[optB88-vdW//rev-vdW-DF2] SiH4 adsorbed on the Mo(110) surface with 2.3 preadsorbed Cp ligands per nm², 1.75 nm² cell (remark: the same calculation in rev-vdW-DF2 missed its lab check on clean surfaces; an adsorbed state may be short-lived; it may split as it lands): adsorption energy (negative if bound) = -2.32 eV
[RPBE//rev-vdW-DF2] Rh(hfac)(CO)2 adsorbed on Rh(111) precovered with 5.7 CO per nm², 1.57 nm² cell, hfac: hexafluoroacetylacetonate (remark: the same calculation in rev-vdW-DF2 missed its lab check on clean surfaces): adsorption energy (negative if bound) = 1.52 eV, change in adsorption energy from the clean surface (positive if weaker) = 1.93 eV
[rev-vdW-DF2] F-precovered (13.2 atoms/nm²), Si-terminated C54-TiSi2(111) with adsorbed Si3H8, 1.36 nm² cell (remark: this method missed its lab check on clean surfaces; the surface itself rearranges; the layer rearranges into a lower form than its reference; it may split as it lands; the layer has a lower arrangement that the search missed; the search may have missed a lower arrangement of the layer; may include a further rebuilding of the surface; the layer is metastable): adsorption energy (negative if bound) = -0.41 eV
[r2SCAN+rVV10 in VASP] acetylacetone (enol) adsorbed on GaN(0001), with three Cl for every four top Ga atoms, coverage 0.95 per nm², intact (remark: not checked against measurements; the slab has an unscreened polarization field): adsorption energy (negative if bound) = -0.48 eV
[RPBE//rev-vdW-DF2] atomic I adsorbate on Si-terminated NbSi2(10-12) with a preadsorbed Si density of 15.6 per nm², 1.53 nm² cell (remark: the same calculation in rev-vdW-DF2 missed its lab check on clean surfaces; the surface itself rearranges; the layer rearranges into a lower form than its reference; an adsorbed state may be short-lived; the layer has a lower arrangement that the search missed; the layer is metastable): adsorption energy (negative if bound) = -2.17 eV, change in adsorption energy from the clean surface (positive if weaker) = 0.08 eV
[r2SCAN+rVV10//rev-vdW-DF2] NO adsorbed on C2H5-precovered Ru(0001) with 4.9 C2H5 per nm², 1.02 nm² cell (remark: the same calculation in rev-vdW-DF2 missed its lab check on clean surfaces; the layer has a lower arrangement that the search missed; the search may have missed a lower arrangement of the layer): adsorption energy (negative if bound) = -3.03 eV, change in adsorption energy from the clean surface (positive if weaker) = -0.13 eV
[rev-vdW-DF2] CH3 adsorbed on Si-terminated CoSi2(111) with 3.4 EtCp groups per nm² adsorbed beforehand, 1.49 nm² cell (remark: this method missed its lab check on clean surfaces; the layer has a lower arrangement that the search missed): adsorption energy (negative if bound) = -2.21 eV
[ωB97M-V//r2SCAN+rVV10] ZrCl4 adsorbed on AlN(0001), with OH on three in four of the top Al atoms and H2O on the rest, coverage 1.00 per nm², intact (remark: not checked against measurements; partly dissociated, with a bond stretched by over 18%; the slab has an unscreened polarization field; the surface is metastable, as it has a lower form; a bond of the surface opens): adsorption energy (negative if bound) = -2.30 eV
[RPBE-D3//r2SCAN+rVV10] graphite(0001) surface with MoO2Cl2 adsorbed, coverage 0.77 per nm², intact (remark: not checked against measurements): adsorption energy (negative if bound) = -0.45 eV
[RPBE//rev-vdW-DF2] cyclic fragment cyclo[CH2CH2CH2CH2CH2CH2CH2CH2] adsorbed at the Al/Cu-terminated (001) facet of η2-CuAl, with b < c < a (remark: the same calculation in rev-vdW-DF2 missed its lab check): adsorption energy (negative if bound) = 0.29 eV, formation energy (against CH4(g) and H2(g)) = 7.09 eV
[RPBE//rev-vdW-DF2] CO2 adsorbed on Ir(111) precovered with 7.8 CO per nm², 1.03 nm² cell (remark: the same calculation in rev-vdW-DF2 missed its lab check on clean surfaces): adsorption energy (negative if bound) = 0.19 eV, change in adsorption energy from the clean surface (positive if weaker) = 0.09 eV
[rev-vdW-DF2] AlH(CH3)2 on Al/Sc-terminated Al3Sc(111) with 2.5 Me-amd nm⁻² preadsorbed, 2.03 nm² cell, Me-amd: N,N'-dimethylacetamidinate (remark: this method missed its lab check on clean surfaces): adsorption energy (negative if bound) = -1.63 eV
[optB88-vdW//rev-vdW-DF2] Si2Cl6 adsorbed on the Si-terminated Mo3Si(110) surface pre-covered by 14.8 F nm⁻², 1.35 nm² cell (remark: the same calculation in rev-vdW-DF2 missed its lab check on clean surfaces; the surface itself rearranges; the layer rearranges into a lower form than its reference; may include a further rebuilding of the surface): adsorption energy (negative if bound) = -0.62 eV
[ωB97M-V//r2SCAN+rVV10] EtSH adsorbed on hydroxylated α-Al2O3(1-102), with 4.1 terminal OH and 4.1 bridging OH per nm², coverage 0.82 per nm², intact (remark: not checked against measurements; at best metastable, as a reacted form is lower in r2SCAN+rVV10): adsorption energy (negative if bound) = -1.07 eV
[HSE06-D3//r2SCAN+rVV10] ZrCp(NMe2)3 adsorbed on bare monoclinic HfO2(001), coverage 0.95 per nm², intact (remark: not checked against measurements; partly dissociated, with a bond stretched by over 18%; the surface is metastable, as it has a lower form; a bond of the surface opens): adsorption energy (negative if bound) = -4.45 eV
[ωB97M-V//r2SCAN+rVV10] SiH2(NEt2)2 adsorbed on bare β-Ga2O3(010), coverage 0.49 per nm², intact (remark: not checked against measurements; partly dissociated, with a bond stretched by over 18%; the surface is metastable, as it has a lower form; at best metastable, as a reacted form is lower in r2SCAN+rVV10): adsorption energy (negative if bound) = -3.09 eV